Simulation summary

According to transition-state theory on optB88-vdW//r2SCAN+rVV10, the reaction Hf(NMe2)4 → C8H23HfN4* + H* (by C-H scission; Hf(NMe2)4 = tetrakis(dimethylamido)hafnium) at a full inhibitor layer of acetic acid (bound by AcOH → C2H3O2* + ½ H2; 7.2 per nm²) on bare Pt(111) (1.67 nm² cell, gas at 10 Pa) (remark: not checked against measurements; a product has no bond to the surface, and might desorb; an inhibitor lifts off the surface, over an unknown barrier; an unconfirmed saddle; assumes that the H is carried off; includes a rearrangement of the surface; the inhibitors move aside, over an unknown barrier; with estimated vibrations) has a log10(r_net / s⁻¹) per site at 150 °C, competing reactions neglected of -6.0, a log10(r_net / s⁻¹) per site at 250 °C, competing reactions neglected of -6.1 and a log10(r_net / s⁻¹) per site at 350 °C, competing reactions neglected of -6.0.

At the transition-state theory on rev-vdW-DF2//r2SCAN+rVV10 level, the reaction C8H18O3P* + H2O → OctPO3H2 + OH* at a full inhibitor layer of octylphosphonic acid (bound by OctPO3H2 + OH* → PC8H17O3* + H* + H2O; 5.0 per nm²) on amorphous HfO2 with 6.7 OH per nm² (1.19 nm² cell, gas at 10 Pa) (remark: r2SCAN+rVV10 missed its lab check on layers' densities and losses; a higher saddle may lie on the way; an unconfirmed saddle; one patch of a glass that a learned potential made; other bonds change too; the top comes before the co-reactant splits; with estimated vibrations) shows an Arrhenius E_a of the reaction from the adsorbed state at 250 °C of 0.58 eV, a log10 of the rate constant from the adsorbed state in s⁻¹ at 250 °C of 9.4, a common logarithm of the rate coefficient for the reverse process (per second) at 250 °C of 12.7 and a log10 of the probability of reaction per gas-surface collision at 250 °C of -8.4.

According to r2SCAN+rVV10, HfCl4 adsorbed on a full inhibitor layer of octylphosphonic acid (bound by OctPO3H2 + OH* → PC8H18O3* + H2O; 4.1 per nm²) on amorphous SiO2 with 4.1 OH per nm² (1.45 nm² cell) (remark: not checked against measurements; one patch of a glass that a learned potential made; the slab has a lower form) has a non-dissociative adsorption energy (negative if bound) of -0.49 eV.

According to transition-state theory on optB88-vdW//r2SCAN+rVV10, the reaction Ru(EtCp)* + H2 → RuH* + EtCpH on Cu2O(100) with 5.6 bridging OH per nm² (a model of copper's native oxide), carrying the product of O-H* + Ru(EtCp)(dmpd) → O-Ru(EtCp)* + Hdmpd (1.43 nm² surface unit cell, gas-phase pressure of 10 Pa) (remark: not checked against measurements; a spin crossing wasn't calculated; the precursor's own reaction is doubtful; the product can fall back, so it assumes a further step that takes 1 s) has a log10(r_net / s⁻¹) per site at 150 °C, competing reactions neglected of -12.6, a log10(r_net / s⁻¹) per site at 250 °C, competing reactions neglected of -12.2, a log10(r_net / s⁻¹) per site at 350 °C, competing reactions neglected of -12.0 and a log10(r_net / s⁻¹) per site at 450 °C, competing reactions neglected of -10.2.